Computed values

According to PBE0-D3(BJ), the gas-phase reaction Si(OH)(OMe)3 → Si(OMe)3 + OH has a r(Si-O), leaving ligand, reactant geometry of 1.632 Å, a total Wiberg-Mayer bond order to the leaving ligand of 0.78, a relaxed force constant of the breaking bond of 491 N/m, a QTAIM charge of the leaving ligand in the reactant of -0.82 e and a non-ZPE-corrected dissociation energy to fragments in their unrelaxed geometries of 568 kJ/mol.